According to transition-state theory on rev-vdW-DF2//r2SCAN+rVV10, the reaction [C4H9S]* + HfCp2Cl2 → Cl* + [C4H9S]Hf(C5H5)2Cl (HfCp2Cl2 = dichlorobis(cyclopentadienyl)hafnium) at a full inhibitor layer of butanethiol (bound by BuSH → C4H9S* + ½ H2; 5.7 per nm²), less one molecule per cell, on Ru(0001) (clean surface) (1.57 nm² cell, gas at 10 Pa) (remark: not checked against measurements; a higher saddle may lie on the way; from a constrained structure, not a true saddle; with estimated vibrations) has a log10 k_fwd (k_fwd in s⁻¹, adsorbed reactant) at 250 °C of -20.6.